NaAgLi2H8N4 (space group C2) by r²SCAN (remark: doubtful: it includes the strain energy of another functional's geometry) => formation enthalpy -0.34 eV per atom
In2Al2P3As (space group Pmm2) by GGA-PBE => formation enthalpy -0.40 eV per atom
TiW3 (space group C2/m) by DFT-LDA (remark: doubtful: it includes the strain energy of another functional's geometry) => formation enthalpy -0.07 eV per atom
HfV2H4 (space group I41/a) by PET-MAD-S 1.6 (machine-learned potential) => formation enthalpy -0.29 eV per atom
In4Al2As3N3 (space group Cm) by PET-MAD-S 1.6 (machine-learned potential) => formation enthalpy -0.38 eV per atom
YNiSi3 (space group Cmmm) by PET-OMat-S (machine-learned potential) => formation enthalpy -0.69 eV per atom
HfNbAl6 (space group C2/m) by PET-MAD-S 1.6 (machine-learned potential) => formation enthalpy -0.44 eV per atom
Cu2InAlO4 (space group P2/m) by PBE+D2 (remark: doubtful: it includes the strain energy of another functional's geometry) => formation enthalpy -1.57 eV per atom
ZnGeN2 (space group R3m) by BLYP (remark: doubtful: it includes the strain energy of another functional's geometry) => formation enthalpy -0.05 eV per atom
CSiO4 (space group P321) by GGA-PBEsol (remark: doubtful: it includes the strain energy of another functional's geometry) => formation enthalpy -1.66 eV per atom
ScZnAlO4 (space group Imma) by SevenNet-l3i5 (machine-learned potential) => formation enthalpy -2.72 eV per atom
Sr2Pb2ZrSnTi2O12 (space group I4mm) by MACE-MPA-0 (machine-learned potential) => formation enthalpy -2.67 eV per atom